First-principles data

compound, symmetry, case, functional, max. atomic spin moment ms [μB]
Gd3InN, Pm-3m, -, DFT (PBE), 6.849
(0001)-oriented corundum V2O3 surface, R-3c, slab thickness = 7.1 Å, DFT (PBEsol), 1.275
tetragonal PbTiO3, P4mm, "Ga substituting for Pb, 1 in 6", DFT (PBE), 0.718
Sr2LaRuO6, R-3, -, r2SCAN meta-GGA, 1.666
SbNiO3, R3, -, r2SCAN meta-GGA, 1.619
K2MnTe2, Ibam, -, DFT (PBE), 4.105
ordered W0.5Mo0.5S0.5Te1.5, P3m1, "neutral vacancy on the molybdenum sublattice (V_Mo), supercell size: 24 atoms", DFT (PBE), 0.000
Co3ZnF8, P2/m, -, HSEsol, 2.795